DFT results

r2SCAN+rVV10 predicts that the reaction AlMe2(OiPr) → AlMe(OiPr)* + Me* (dissociative adsorption) on adsorbate-free (10-10) surface of wurtzite-type ZnO (1.34 nm² cell) (remark: this method missed its lab check on barriers) has an activation barrier from the adsorbed state of 0.23 eV, a transition-state energy relative to the separated reactants of -3.02 eV and a backward reaction barrier of 0.63 eV.

r2SCAN meta-GGA predicts that diffusion of the pair of substitutional S and a vacancy on Al sites along the Σ3 (111)[1-10] symmetric tilt grain boundary in CsCl-type RuAl (remark: not checked against measurements; the defect's lowest form includes an antisite, and might come apart; not relaxed in its magnetic state) has a defect segregation energy, E_seg, from the RuAl bulk to the boundary (negative for attraction) of -1.51 eV.

one-shot HSE06 on r2SCAN+rVV10 orbitals and geometries gives a free-standing (001) film of 6 cation layers cut from polar orthorhombic (Pca21) ZrO2 (polar axis c, 1×2 cell, with 2 × (OH⁻ added on the positive face and H⁺ added on the negative face), doped with 2 Sc for Zr and 1 O vacancy per 53 Å² cell, dopants in the middle layers) (remark: not checked against measurements; the doped film is only metastable; includes a lasting rearrangement of the host; sensitive to the arrangement of H; the k-mesh can miss a band edge) an ionization energy at the positive polar face of 7.36 eV, an IP on the negative side of the polarization of 7.82 eV, an electron affinity of the positive polar surface of 2.16 eV, an electron affinity of the negative polar surface of 2.62 eV and a calculated bandgap energy (counting any surface states) of 5.20 eV.

ωB97M-V/SMD//B3LYP-D4 gives the second transition state in the aqueous cleavage of the Mo-N bond of MoO2(OH)-NHMoO2OH (a cluster model of the oxidised surface of a nitride of Mo) by HO2⁻ (keeping its O-O bond) (3 further explicit waters, etchant at 1 mol/L, a path on which the metal first binds the new group; at this point: H transfer) a Wiberg bond order (WBO) of the molybdenum–nitrogen bond to the leaving group of 0.46, an IAO charge on the central Mo atom of 1.81 e and an IAO charge q(N) of the leaving atom of -0.94 e.

DFT (PBEsol) gives randomly distributed Ni_Al substitutional defects in scandium trialuminide (Pm-3m) (12.0 per 100 lattice sites, or 16% of the Al sites) a mass per unit volume of 3.62 g/cm³ and a relative volume difference from the pristine crystal with the same number of sites (uncertain by 0.5 percentage points or more) of -4.5 %.

optB88-vdW//rev-vdW-DF2 gives MoHCp2 adsorbed on Si-terminated Mo5Si3(110) (remark: the same calculation in rev-vdW-DF2 missed its lab check) an energy of formation from Mo(s), CH4(g) and H2(g) of 9.95 eV.

HSE06 hybrid DFT gives O_N–O_N in aluminium nitride (charge +1, spin 1/2, about Cs symmetry, nucleus: Al with 4 N at 1.88 to 1.90 Å, 5.3 Å from the atom with the most spin) (remark: this charge is never the stable one; the isotropic part lacks core polarization) a principal ²⁷Al hyperfine coupling of smallest magnitude of 39.4 MHz, an intermediate-magnitude principal component of A(²⁷Al) of 39.6 MHz and an aluminum-27 A-tensor principal value with the largest magnitude of 45.7 MHz.

PBEsol on r2SCAN geometries gives W_Ni in Ni2Al3 (P-3m1) (remark: not checked against measurements) a solution energy of W relative to bulk W and bulk Ni of 3.81 eV.

DD-RSH-CAM gives Pt_i in 1T-hafnium(IV) sulfide (remark: a lower state may be missing; spin-orbit coupling matters here, and is left out; less sure for a partly filled d or f shell; this method missed its lab check) a (2+/0) transition level above the valence band of 0.84 eV and a (2+/0) transition level below the conduction band of 1.22 eV.

rev-vdW-DF2 predicts that the formation of 2 H* from H2* on Rh(211) carrying 2.2 EtCp groups/nm² (1.78 nm² cell) (remark: this method missed its lab check on clean surfaces' barriers; the layer rearranges into a higher form than its reference, and a lower one may exist; the search may have missed a lower arrangement of the layer) has an Ea,rev (from separately adsorbed products) of 0.94 eV and a transition-state energy relative to the gas-phase reactant of -0.05 eV.

HSE06 hybrid DFT gives interstitial C near the interface of Al2O3 on 4H-SiC(0001) (4.4 Å into the 4H-SiC from interface 1, the Si face, (0001), of 4H-SiC against Al2O3, bonded to 1 C + 2 Si at charge +2, bonded to 1 C + 3 Si at charge -2) (remark: one site in one model; this method missed its lab check) a C-13 Fermi contact hyperfine constant A_iso of the most spin-polarized atom, charge state 0 of 20.7 MHz.

r2SCAN molecular dynamics predicts that one impact of a neutral 25 eV Kr atom on F-terminated Si(100)-(2×1) (one F per dimer atom) (incident along the normal, on a line that passes 1.31 Å from Si 2.5 Å below the top and 0.63 Å from Si 3.9 Å below the top, slab at 0 K, depths below the host's highest atom, negative above it) (remark: one trajectory, not a mean) has a potential energy gain after 54.2 fs of 2.62 eV, a potential energy gain after 63.8 fs of 5.65 eV, a potential energy gain after 76.8 fs of 10.27 eV, a potential energy gain after 105.2 fs of 14.54 eV, a potential energy gain after 258.2 fs of 17.23 eV and a potential energy gain after 468.2 fs of 13.38 eV.